Computed values

Task: estimate the DFT-r2SCAN result for Pb4GeS4Se [R3m] (using the Sn4GeS4Se cell parameters).
Answer: average nearest-neighbor distance 2.827 Å and average of the 6 shortest interatomic distances from the Pb site 2.970 Å

Task: estimate the r2SCAN+rVV10 result for ZnSnSeTe [R3m].
Answer: formation energy from the elements -0.4 eV/atom

Q: What does DFT-PBEsol give for LaCoIrAsP [C222]?
A: The θ_D^el is 278.5 K.

Task: estimate the DFT-HSE06 result for YAg2AsO4 [P2/m] (remark: doubtful: it includes the strain energy of another functional's geometry).
Answer: formation energy from the elements -1.3 eV/atom

Task: estimate the DFT-PBEsol result for intermetallic ScNi4Li [F-43m].
Answer: D_calc 6.394 g/cc, average nearest-neighbor distance 2.492 Å, lattice parameter along the a axis 6.678 Å and average of the 16 shortest interatomic distances from the Li site 2.799 Å

Q: What does DFT (LDA) give for Zr2Ti3Cr [R-3m] (remark: doubtful: it includes the strain energy of another functional's geometry)?
A: The formation energy from the elements is 0.1 eV/atom.

Task: estimate the PET-OMat-S (machine-learned potential) result for intermetallic VCuIn2 [P4/mmm].
Answer: elastic constant C44 56.94 GPa, ν (Hill average) 0.296, longitudinal sound velocity v_l (polycrystalline) 4.342 km s⁻¹, speed of sound (shear waves, polycrystal) 2.337 km s⁻¹ and θ_D^el 300.1 K

Q: What does DFT-HSE06 give for KCrSe2 (potassium chromium selenide) [R-3m]?
A: The largest on-site spin moment is 3.165 μB.

Q: What does DFT-PBEsol give for ordered Ba0.25Sr0.75O2 [Fmmm] (uniaxial strain ε = -1% along [001])?
A: The strain energy is 1.011 meV per atom and the uniaxial tensile stress (negative in compression) is -1.944 GPa.

Q: What does DFT-PBEsol give for CeTeF [P63/mmc] (remark: doubtful)?
A: The N(E) within ~0.2 eV of E_F is 3.852 states/eV per atom.

Q: What does WC give for Nb4GaC3 (niobium gallium carbide) [P63/mmc] (biaxial ε_∥ = +1.6%, (0001) plane)?
A: The N(E) within ~0.4 eV of E_F is 0.314 states/eV per atom.

Q: What does DFT-PBEsol give for Rb2AgLaCl6 (rubidium silver lanthanum chloride) [Fm-3m]?
A: The volume per atom is 31 Å^3/atom.

Q: What does r2SCAN+D3(BJ) give for Ge2H6O2S [Cmcm] (uniaxial strain ε = -1.5% along [010])?
A: The volume per atom is 14 Å^3/atom.

Task: estimate the MACE-MPA-0 (machine-learned potential) result for La6UO12 (lanthanum uranium oxide) [R-3].
Answer: formation energy from the elements -3.7 eV/atom

Task: estimate the GLLB-SC result for Ca4Mg2As2BiSb [Cm].
Answer: direction-averaged hole mass m_h (harmonic mean) 0.482 mₑ

Q: What does SevenNet-l3i5 (machine-learned potential) give for Ag3AuSe2 [R32]?
A: The G_Hill is 7.19 GPa, the Young's modulus (Voigt–Reuss–Hill average) is 20.57 GPa, the elastic constant C11 is 55.36 GPa, the elastic constant C12 is 40.22 GPa, the elastic constant C13 is 38.66 GPa and the elastic constant C33 is 126.9 GPa.

Q: What does DFT-HSE06 give for ZnTiN2 [I41/amd] (remark: doubtful)?
A: The theoretical electronic band gap is 0.8 eV.

Task: estimate the r2SCAN+rVV10 result for Pd2AuCuSn4 [P-3m1].
Answer: volume per atom 20 Å^3/atom

Q: What does DFT-r2SCAN give for NiSeO3 [Pnma] (-4.5% biaxial strain in the (001) plane, other dimensions held) (remark: not the ground state)?
A: The net magnetic moment μ is 0.4 Bohr magnetons per atom.

Q: What does DFT-PBEsol give for Ba3SrFe2S9 (barium strontium iron sulfide) [P3m1] (remark: not the ground state; without LO-TO splitting)?
A: The top zone-centre optical mode is 364 cm⁻¹.

As measured, URh2Ge2 (I4/mmm) has a = 4.155, c = 9.771 Å (ThCr2Si2 type, polycrystal).
Q: What does DFT-PBEsol give for URh2Ge2 [I4/mmm]?
A: The lattice parameter along the a axis is 4.033 Å, the unit-cell parameter c is 10.34 Å, the D_calc is 11.63 g/cc and the average nearest-neighbor distance is 2.566 Å.

Q: What does RS-DDH give for Mg2Ga2O5 (magnesium gallium oxide) [P63/mmc] (using the Mg2In2O5 cell parameters)?
A: The theoretical minimum direct energy gap is 3.408 eV and the median energy of optical transitions is 9.606 eV.

Q: What does N12-SX give for BaHgAsF [P4/nmm] (at 4.5 GPa)?
A: The theoretical electronic band gap is 0.0 eV.

Q: What does DFT-PBEsol give for Ba3Ni2O5 (barium nickel oxide) [Cmmm]?
A: The volume per atom is 16 Å^3/atom.